Calculated properties

With SevenNet-l3i5 (machine-learned potential), we obtain for CdZn2O3 (C2) an atomic volume of 13.8 Å³/atom.
Calculations on Mg6S4TeSe (R3) with PBE+D3 yield an E_form of -1.36 eV atom⁻¹.